Formula & Functional & d$_{min}$(C–Al), adsorbate C to surface Al [Å] & d$_{max}$(C-C) within the adsorbate [Å] \\
\hline
cyclo[CCHCHCHCHCHCHCH] adsorbed on the mixed Al/Cu termination of η2-CuAl(001), axes labelled b < c < a & rev-vdW-DF2 & 2.01 & 1.44 \\
cyclo[C(CH$_3$)CH$_2$CH$_2$CH$_2$CH] on the Al-terminated (110) surface of D0₂₃ ZrAl$_3$ & rev-vdW-DF2 & 2.02 & 1.56 \\